DFT results

r²SCAN ΔSCF on r²SCAN+rVV10 geometries gives a C atom (in C4H11NSi; bonded to 2 H, N and C; one of 2 alike) of the adsorbed product of the step O-SiH2(NEt2)* + H → O-SiH(NEt2)* + H2 (earlier: SiH2(NEt2)2 binds at O-H and loses NEt2 as HNEt2) on α-cristobalite SiO2(101) with 4.9 single silanols per nm² (coverage 0.61 per nm²) (remark: not checked against measurements; the product may have lower forms) a core-level C 1s binding-energy shift (relative to C bonded to 2 H, N and C in gaseous SiH2(NEt2)2) of -0.01 eV, an initial-state part of the C 1s shift (relative to C bonded to 2 H, N and C in gaseous SiH2(NEt2)2) of 0.62 eV and a final-state (screening) part of the C 1s shift (relative to C bonded to 2 H, N and C in gaseous SiH2(NEt2)2) of -0.63 eV.